HISS gives SrZrSe3 (010) (space group Pnma) (3.9 Å thick film) a CBM depth below vacuum of 4.2 eV.

r²SCAN+rVV10 gives AgRh3NiPt4 (space group Fmm2) (remark: doubtful: it includes the strain energy of another functional's geometry) a formation energy from the elements of 0.0 eV per atom.

r2SCAN predicts that a germanium-for-lead substitution (GePb) (site 1 of 2) in Pb3SnSe4 (space group Pmn2_1) (1 of 12 replaced) has a calculated largest gap near E_F of 0.272 eV and a calculated highest occupied to lowest unoccupied eigenvalue gap of 0.272 eV.

WC predicts that TiNbGe (10-10) (space group P-62m) (17.8 Å thick film) has a DOS within ~0.2 eV of E_F of 0.685 states/eV per atom.

PET-OMat-S (machine-learned potential) gives Ta substituting for Ti (site 3 of 3) in Li2Ti3O7 (space group P21/m) (1 in 12) a ΔE_sub of 0.6 eV.

r²SCAN+rVV10 predicts that MoRuIrO6 (space group P3m1) (remark: doubtful: it includes the strain energy of another functional's geometry) has a formation energy from the elements of -1.2 eV per atom.

rMS-RPBEl gives Ta5Nb3C2N2 (space group P3m1) a DOS within ~0.4 eV of E_F of 0.371 states/eV per atom.

EAM (force field) predicts that Ta3WMo2 (100) (space group Cmmm) (11.5 Å thick film) has a γ_surf of 2.2 J m⁻².

r2SCAN gives Y6ZnTe3S2 (space group C2/m) a unit-cell parameter a of 7.166 Å, a unit-cell parameter b of 12.39 Å and a c of 7.405 Å.

PBEsol predicts that MgAl2Se2S2 (space group C2) has an orientationally averaged effective hole mass (harmonic average) of 1.097 mₑ, a Voigt–Reuss–Hill shear modulus of 19.18 GPa, a Young's modulus (Voigt–Reuss–Hill average) of 49.85 GPa, an ω_max(Γ) of the simulation cell of 458.8 cm-1, a mixing energy relative to MgAl2Se4 and MgAl2S4 in the I-42m structure of 2.214 meV atom⁻¹ and an isotropic Poisson ratio (VRH) of 0.299.

mBEEF gives Ge substituting for Al (site 4 of 4) in In2Al4N3P3 (space group P3m1) (1 in 12) a calculated highest occupied to lowest unoccupied eigenvalue gap of 0.000 eV.

r²SCAN+SOC predicts that P substituting for S (2-fold site) in PtGeS2Se (space group C2/m) (12.5% P) has a calculated highest occupied to lowest unoccupied eigenvalue gap of 0.350 eV.

r2SCAN predicts that a neutral Rh-on-Pd antisite in RhPd2Cu5 (space group I4/mmm) (32-atom cell, from the pure elements) has a defect formation energy of 0.6 eV.

PBEsol gives EuHBr (100) (space group P4/nmm) (8.1 Å thick film) a magnetic moment of 2.3 μB/atom.

r2SCAN predicts that B substituting for Al in chalcopyrite CuAlSe2 (space group I-42d) (1 in 8) has a unit-cell parameter a of 5.551 Å, a c of 10.90 Å, a mean distance between the dopant and its 4 nearest neighbours of 2.120 Å and a relative variation of the volume per atom of -2.880 %.

LDA gives a neutral manganese vacancy (VMn) (site 2 of 3) in Mn3Se4Te2 (space group P3m1) (36-atom supercell, referenced to the pure elements) (remark: doubtful: it includes the strain energy of another functional's geometry) a defect formation energy of 3.2 eV.

PBEsol predicts that La3Cu2Sn2 (space group Immm) has a lowest zone-centre optic mode frequency (negative when imaginary) of 32.82 cm-1.

TASK predicts that Ag2HgBr4 (101) (space group I-42m) (10.7 Å thick film) has a calculated bandgap energy of 2.4 eV.

r²SCAN+rVV10 predicts that a neutral sulfur vacancy (VS) in Be2Zn4SSe5 (space group P3m1) (48-atom supercell, referenced to the pure elements) has a defect formation energy of 4.5 eV.

r²SCAN+SOC gives a neutral interstitial hydrogen atom (H_i) in Zr4NbN5 (space group R-3m) (30-atom supercell, referenced to the pure elements) a defect formation energy of 1.4 eV.

PET-OMat-S (machine-learned potential) gives Fe2Si3Ge5As3P5 (space group P1) a Voigt–Reuss–Hill shear modulus of 67.54 GPa, a Young's modulus (Voigt–Reuss–Hill average) of 161.6 GPa, an ω_max(Γ) of the simulation cell of 430.4 cm-1, a mixing energy relative to Fe2Si8As3P5 and Fe2Ge8As3P5 in the P1 structure of 13.43 meV atom⁻¹, an isotropic Poisson ratio (VRH) of 0.196 and a v_L (polycrystal) of 6.072 km s⁻¹.

r2SCAN predicts that CsKIn3 (space group I4/mmm) (remark: doubtful: it includes the strain energy of another functional's geometry) has a mixing energy relative to Cs2In3 and K2In3 in the I4/mmm structure of 12.93 meV atom⁻¹.

PBEsol gives a ruthenium-for-cobalt substitution (RuCo) (site 1 of 4) in Fe8Co7Ni (space group Fmmm) (1 of 14 replaced) a DOS within ~0.4 eV of E_F of 0.950 states/eV per atom, an electron spin polarization in an energy window around E_F of -58.81 %, a M_tot per cell of 68.58 μB and a largest single-site spin moment (m_max) of 2.777 μB.

r²SCAN+rVV10+SOC predicts that TaWS2Te2 (space group P-6m2) (remark: doubtful: a reported test of magnetic order or of stability may not show what is said of it) has a DOS within ~0.4 eV of E_F of 0.547 states/eV per atom.

r²SCAN+SOC gives Ba2As (space group Pnma) a DOS within ~0.4 eV of E_F of 0.661 states/eV per atom.

optB86b-vdW gives Bi substituting for Ti in anatase TiO2 (space group I41/amd) (1 in 10) a M_tot per cell of 0.976 μB and a largest single-site spin moment (m_max) of 0.157 μB.

LDA gives SrSn2Te3 (010) (space group Immm) (9.6 Å thick film) a calculated minimum direct band gap of 0.890 eV.

r2SCAN gives Zr2Mo2C3 (11-20) (space group R3m) (6.3 Å thick film) an average distance from each atom to its closest neighbor of 2.066 Å, a film thickness (nucleus to nucleus) of 5.046 Å and a min. internuclear distance of 1.971 Å.

rev-vdW-DF2 predicts that the (110) surface of AuAg (space group Pmma) (12.2 Å film) (remark: doubtful: it includes the strain energy of another functional's geometry) has a γ_surf of 1.2 J m⁻².

r2SCAN predicts that a germanium-for-gallium substitution (GeGa) (14-fold site) in Ir3PtGa4 (space group P4/mmm) (1 of 16 replaced) has a DOS within ~0.4 eV of E_F of 0.241 states/eV per atom.

r2SCAN predicts that a neutral lithium interstitial (Li_i) in Li2MgRuO4 (space group P2/m) (32-atom supercell, referenced to the pure elements) has a defect formation energy of -0.7 eV.

PBEsol gives the (010) surface of Au3Sb2 (space group Ibam) (17.0 Å film) a DOS within ~0.2 eV of E_F of 0.442 states/eV per atom.